DFT results

compound  symmetry  system  functional  remark  result
triclinic Pd7Au2O10 (001)  P-1  -  DFT (r2SCAN)  -  γ_surf 0.93 J m-2
wurtzite manganese(II) selenide  -  -  Boltzmann equation in r2SCAN  without scattering by spins  maximum-to-minimum directional phonon thermal conductivity ratio at 300 K from the r²SCAN functional 1.2; minimum over directions of the r2SCAN lattice thermal conductivity (LTC) at 300 K 8.87 W/m·K; isotropic average of the lattice thermal conductivity tensor at 300 K (Boltzmann transport, r2SCAN meta-GGA) 9.34 W/m·K
monoclinic Cu3Co2RhO6  C2/m  -  r2SCAN+U  -  atomic volume 10.5 Å3/atom
tetragonal Be4Al  I4/m  -  DFT (r2SCAN)  -  atomic volume 9.9 Å3/atom
orthorhombic VRhB3  Cmcm  start: r²SCAN  G0W0 from r2SCAN  -  G0W0 quasiparticle weight at the Fermi level (r2SCAN starting point) 0.68; G0W0 band narrowing at the Fermi level (r2SCAN starting point) 9 %; width of the occupied bands in r²SCAN-based single-shot GW 14.88 eV
Cu5Ta3O10  C2/m  -  r2SCAN+U with the gap of HSE06, with independent particles  -  imaginary refractive index k of the film at 193 nm 1.35; Re(ñ) of the film at 193 nm 1.93
rhombohedral CoGaV3Se8  R3m  -  DFT (r2SCAN)  -  net spin moment 0.00 μB/atom
hexagonal BaAg4Zn (10-11)  P-6m2  -  DFT (r2SCAN)  -  γ_surf 0.76 J m-2